compound & case & theory & remark & Al dopant formation energy with α-Al2O3 and H$_{2}$O as sources and monoclinic HfO$_{2}$ as sink [eV per Al] & absolute value of the change in the vacuum potential jump on dopant incorporation [eV] \\
\hline
unsupported ($\bar{1}$11) nanosheet comprising 6 cationic layers of m-HfO$_{2}$ (P21/c) & bare, doped with 1 Al for Hf and 1 interstitial H per 44 Å² cell, dopants in the middle layers & r2SCAN on r2SCAN+rVV10 geometries & not checked against measurements & 1.132 & 0.26 \\